Computed values

We ran transition-state theory on ωB97M-V//r2SCAN+rVV10 on the reaction O-H* + Hf(NMe2)4 → O-Hf(NMe2)3* + HNMe2 (Hf(NMe2)4 = tetrakis(dimethylamido)hafnium) at a full inhibitor layer of pivalic acid (bound by tBuCOOH + OH* → C5H9O2* + H2O; 3.3 per nm²), less one molecule per cell, on a-HfO<sub>2</sub> slab with 6.7 surface OH per nm² (1.19 nm² cell, gas at 10 Pa) (remark: not checked against measurements; one patch of a glass that a learned potential made; with estimated vibrations) and found that its Arrhenius activation energy E<sub>a</sub> with the adsorbed state as initial state, T = 250 °C is 0.91 eV, its log10[k(250 °C)/s⁻¹] for the adsorbed precursor state reacting is -0.9, its log10(k_−1/s⁻¹) for the reverse step at 250 °C is 7.5 and its log10 of the reactive sticking probability at 250 °C is -9.7.

We ran rev-vdW-DF2 on an ordered monolayer of the sulfonic acid C12H26O3S (R-SO3H → RSO3* + H*, R = dodecyl, H* on a surface anion) on clean alpha-Al<sub>2</sub>O<sub>3</sub> (0001) (2.56 molecules per nm², 1 per cell) (remark: not checked against measurements) and found that its ΔE<sub>rxn</sub> per molecule (vs uncoated surface + gas, negative if favourable) is -3.72 eV and its ΔE<sub>rxn</sub> per unit area (vs uncoated surface + gas, negative if exothermic) is -9.5 eV/nm².

We ran HSE06 (relaxed in HSE06) on one added water molecule (whole or as two hydroxyls) in amorphous In-Ga-Zn oxide (In:Ga:Zn = 1:4:1) (at a site beside a void where it rests at charge 0 as two hydroxyls, with O bonded to In at 2.10 Å, In at 2.20 Å, and O bonded to Zn at 1.97 Å, In at 2.16 Å) (remark: a learned potential made the glass; not checked against measurements, and a related check on crystals missed; one site in one model) and found that its ΔE(molecule → 2 OH) is -0.45 eV.

When the surface step MoCl<sub>4</sub>* + Al* → MoCl<sub>3</sub>* + AlCl* on the (111) face of molybdenum is calculated with harmonic transition-state theory on optB88-vdW//rev-vdW-DF2 (remark: the same calculation in rev-vdW-DF2 missed its lab check on barriers; only an estimate, as no saddle converged), the log10 of the forward rate coefficient in s⁻¹ per surface site at 200 °C, for unit coverages of the reactants is 6.9, the log10 of the forward rate coefficient in s⁻¹ per surface site at 300 °C, for unit coverages of the reactants is 8.1, the log10 of the forward rate coefficient in s⁻¹ per surface site at 400 °C, for unit coverages of the reactants is 8.9 and the lg(k<sub>rev</sub>/s⁻¹) at 300 °C, site-normalised, unit coverages is -6.7.

When N<sub>2</sub>H<sub>4</sub> on pristine freestanding graphene (coverage 0.77 per nm², intact) is calculated with r2SCAN+rVV10, the adsorption energy, negative when adsorption is favourable is -0.23 eV.

We ran ωB97M-V//ωB97X-D3(BJ) on the gas-phase dissociative electron attachment e⁻ + SeH(OMe) → Se(OMe) + H⁻ (remark: not checked against measurements) and found that its thermodynamic threshold energy at 0 K is 2.16 eV.

When an O atom (bonded to 1 In, 2 Ga and 1 Zn at 1.86 to 2.57 Å) in amorphous phase of In-Ga-Zn-O with 2:2:1 cation stoichiometry (defect-free, quenched sample 8) is calculated with LAK on r2SCAN geometries (remark: such values missed their lab check; a learned potential made the glass), the C_Q (e²qQ/h) of ¹⁷O is 3.78 MHz.

We ran r2SCAN+rVV10 on one CH4 molecule in a-SiO<sub>2</sub> with a low mass density (at one cell's lowest site, centred 3.45 Å from the nearest atom of the undisturbed glass, closest contact H to O 2.93 Å, at rest) (remark: the glass is a bond-switching model) and found that its highest harmonic frequency from the guest-only partial Hessian is 3130 cm^-1, its harmonic vibrational frequency of the guest's 2nd highest mode with the glass atoms frozen is 3120 cm^-1, its 3rd highest harmonic vibrational wavenumber of the guest in the rigid glass is 3120 cm^-1, its guest harm. vib. freq. (4th highest, glass fixed) is 3010 cm^-1, its guest harm. vib. freq. (5th highest, glass fixed) is 1540 cm^-1 and its guest harm. vib. freq. (6th highest, glass fixed) is 1540 cm^-1.

When N on O's site next to interstitial H in Si2N2O (Cmc21) (charge +1, spin 1/2, about Cs symmetry) is calculated with PBEsol on HSE06 geometries, the summed spin population Σρ(H) is 0.02 electrons, the summed spin population Σρ(N) is 0.92 electrons, the summed spin population Σρ(O) is 0.07 electrons and the summed spin population Σρ(Si) is -0.01 electrons.

We ran transition-state theory on rev-vdW-DF2//r2SCAN+rVV10 on the reaction [C2H3O2]* + Mo(cht)(CO)3 → [C2H3O2]Mo(cht)(CO)2* + CO (Mo(cht)(CO)3 = tricarbonyl(cycloheptatriene)molybdenum) at a full inhibitor layer of acetic acid (bound by AcOH → C2H3O2* + ½ H2; 5.6 per nm²), less one molecule per cell, on clean TiN(100) surface (1.78 nm² cell, gas at 10 Pa) (remark: not checked against measurements; a spectator ligand has slipped on or left its metal; an unconfirmed saddle; with estimated vibrations) and found that its log10 of the site-normalized net reaction rate in s⁻¹ at 150 °C, with competing channels neglected is -23.8, its log10 of the site-normalized net reaction rate in s⁻¹ at 250 °C, with competing channels neglected is -19.8 and its log10 of the site-normalized net reaction rate in s⁻¹ at 350 °C, with competing channels neglected is -17.2.

When an O atom (neighbours Ga at 1.93 Å (which has 5 O), Zn at 1.95 Å (4 O), In at 2.13 Å (6 O), Zn at 2.27 Å (5 O); 2.52 Å from the defect) at interstitial H (charge 0; as H on metal; nearest metals Zn at 1.8 Å, Ga at 2.5 Å, Ga at 2.6 Å, Ga at 2.8 Å and Zn at 2.9 Å) in amorphous InGaZnO<sub>4</sub> (a-InGaZnO<sub>4</sub>) is calculated with LAK on r2SCAN geometries (remark: a learned potential made the glass; the structure isn't a minimum in HSE06; this form is never the stable one in HSE06), the ¹⁷O a<sub>iso</sub> is -35.3 MHz, the ¹⁷O hyperfine coupling A<sub>xx</sub> (smallest-magnitude principal value) is -21.7 MHz, the ¹⁷O hyperfine tensor eigenvalue of second-largest magnitude is -22.4 MHz and the largest-magnitude ¹⁷O A-tensor principal component is -61.9 MHz.

We ran HSE06 on a Si dangling bond (backed by two Si and one O) with added F near the interface of HfO2/SiO2 on Si(001) (model 2) (0.6 Å into the Si from interface 4, the lower (001) face of Si against SiO2) (remark: one site in one model; the site was built around H, so may be tight; a lower structure may be missing; not checked against measurements) and found that its binding energy ΔE<sub>b</sub> at E<sub>F</sub> − E<sub>V</sub>(Si) = 0 (reference: F interstitial 6.6 Å into the Si, positive for a bound state) is 2.74 eV, its E<sub>bind</sub> w.r.t. interstitial F lying 6.6 Å into the Si (mid-gap Fermi energy in Si, positive for exothermic binding) is 3.50 eV and its binding energy with respect to the fluorine interstitial 6.6 Å deep in the silicon (positive when bound) for a Fermi level at the silicon conduction band edge is 3.55 eV.

When the reaction SiClI3* → SiClI2* + I* on Si-terminated Mo3Si(110) is calculated with RPBE//rev-vdW-DF2 (remark: not checked against measurements), the ΔE<sub>rxn</sub> (species adsorbed separately) is -0.67 eV.

We ran transition-state theory on r2SCAN+rVV10 on a single Ir adatom at an A step (with a square microfacet), with Ti in every second site of its edge, of Ir(111) (remark: this method missed its lab check on barriers; the added element's arrangement is assumed; the prefactor is assumed, and may be tenfold off; only a scale, as the barrier is under 3 kT) and found that its Γ<sub>ex</sub> per path for step descent at 100 °C is 1.4e+11 s⁻¹, its Γ<sub>ex</sub> per path for step descent at 250 °C is 3.2e+11 s⁻¹ and its Γ<sub>ex</sub> per path for step descent at 400 °C is 5.1e+11 s⁻¹.

When the transfer of one oxygen atom from adsorbed MoO<sub>2</sub>Cl to the Mo/N-terminated β-Mo<sub>2</sub>N(001) surface to leave adsorbed MoOCl is calculated with rev-vdW-DF2 (remark: this method missed its lab check), the barrier height from the adsorbed reactant to the transition state is 0.97 eV.

We ran r2SCAN+rVV10 on a 4-layer stack of WSi2N4 in AbBcBbA BcCaCcB AbBcBbA BcCaCcB stacking (sites lettered from the bottom, anions in capitals) (remark: not checked against measurements) and found that its valence band maximum at the Γ point with respect to the top-surface vacuum level is -5.053 eV, its share of the VBM partial charge density in layer 1 from the bottom is 11 %, its share of the VBM partial charge density in layer 2 from the bottom is 10 %, its share of the VBM partial charge density in layer 3 from the bottom is 74 %, its share of the VBM partial charge density in layer 4 from the bottom is 5 % and its E<sub>CBM</sub>(K) − E<sub>vac</sub> (top side) is -2.962 eV.

We ran r2SCAN+rVV10 on a free-standing (100) film of 6 cation layers cut from antipolar orthorhombic (Pbca) ZrO2 (indexed on a 10.1 × 5.3 × 5.1 Å cell, with 1 NH3 taken up on each face per 27 Å² cell) (remark: not checked against measurements) and found that its average bond length in cation layer 1 from the surface (averaged over both surfaces) is 2.121 Å, its average bond length in cation layer 2 from the surface (averaged over both surfaces) is 2.147 Å and its average bond length in cation layer 3 from the surface (averaged over both surfaces) is 2.152 Å.

When an O atom (neighbours Ga at 1.89 Å (which has 4 O), Zn at 1.91 Å (4 O), In at 2.13 Å (5 O); 2.3 Å from the defect) at an O vacancy (charge +2; the missing O was bonded to 1 In, 1 Ga and 1 Zn; nearest metals In at 2.3 Å, Zn at 2.5 Å, Ga at 2.7 Å, In at 3.4 Å and In at 3.5 Å) in amorphous phase of In-Ga-Zn-O with 1:1:4 cation stoichiometry (1 eV broadening, energy scale calibrated to ZnO's measured peak) is calculated with LAK with a full core hole on r2SCAN geometries (remark: not checked against measurements; a learned potential made the glass), the O K-edge XAS peak cross-section (1st of 3 peaks) is 0.95 Mb, the X-ray absorption cross-section σ at the 2nd of 3 O K-edge peaks is 0.75 Mb and the photoabsorption cross-section σ at the 3rd of 3 O K-edge peaks is 0.46 Mb.

We ran HSE06 on a complex of substitutional nitrogen on the oxygen site and an oxygen-site vacancy in rutile germania (charge +2, spin 1/2, about C2v symmetry, nucleus: O with 3 Ge at 1.87 to 1.90 Å, 5.15 Å from the atom with the most spin, mean of 4 alike) and found that its ¹⁷O A-tensor eigenvalue of smallest magnitude is -0.14 MHz, its ¹⁷O A-tensor eigenvalue of intermediate magnitude is -0.18 MHz, its principal component of A(¹⁷O) with the largest absolute value is -1.30 MHz and its core-polarization contribution to the ¹⁷O isotropic hyperfine coupling constant is 0.24 MHz.

We ran binary-encounter-Bethe (BEB) theory on Hartree-Fock orbitals with an ωB97M-V threshold on gaseous RuCl4 (name: ruthenium tetrachloride) (remark: not checked against measurements; Hartree-Fock's electronic state may differ from DFT's; a ground state's spin is unsure) and found that its total cross section for ionization by electron impact at 10 eV is 0.0221 Å², its total cross section for ionization by electron impact at 12 eV is 0.489 Å², its total cross section for ionization by electron impact at 15 eV is 1.77 Å², its total cross section for ionization by electron impact at 20 eV is 5.55 Å², its total cross section for ionization by electron impact at 30 eV is 10.8 Å² and its total cross section for ionization by electron impact at 50 eV is 15.1 Å².

We ran PBE0-D3(BJ)//ωB97X-D3(BJ) on an intermediate along the protonolysis pathway TaBr<sub>5</sub>(g) + N<sub>2</sub>H<sub>4</sub>(g) → Ta(NH<sub>2</sub>NH)Br<sub>4</sub>(g) + HBr(g) (singlet, whose only reacting bonds are the old H-N and the new Ta-N) (remark: not checked against measurements) and found that its 298 K enthalpy referenced to the isolated reactants is -53.1 kJ mol⁻¹.

We ran PBEsol on the band of the C-H stretch of CH2 bonded to C and N (the lower in wavenumber of 2 such; 3 modes per cell) at the reacting site after the step Si-H* + Hf(NEtMe)4 → Si-Hf(NEtMe)3* + HNEtMe on fully H-covered Si(111) surface (one terminal H per first-layer Si) (1.2 nm² cell) (remark: the product may have lower forms) and found that its mean bond length ⟨r⟩ of the stretching bonds is 1.113 Å.

When one Xe atom in a-C:H with 36 at.% H (modeled as C<sub>96</sub>H<sub>54</sub>) (at one cell's lowest site, centred 2.36 Å from the nearest atom of the undisturbed glass, closest contact Xe to H 2.67 Å) is calculated with rev-vdW-DF2 on r2SCAN+rVV10 geometries (remark: not checked against measurements; the glass is a bond-switching model), the incorporation energy relative to the isolated gas species (negative if bound) is 0.60 eV.

When the He–F pair (neutral atoms, isolated) (lowest electronic state found, relative to the separate atoms) is calculated with scalar-relativistic LDA (remark: not checked against measurements), the interaction potential at an internuclear distance of 0.6 Å is 23.49 eV, the interaction potential at an internuclear distance of 0.7 Å is 14.68 eV, the interaction potential at an internuclear distance of 0.8 Å is 9.782 eV, the interaction potential at an internuclear distance of 0.9 Å is 6.367 eV, the interaction potential at an internuclear distance of 1 Å is 3.943 eV and the interaction potential at an internuclear distance of 1.1 Å is 2.331 eV.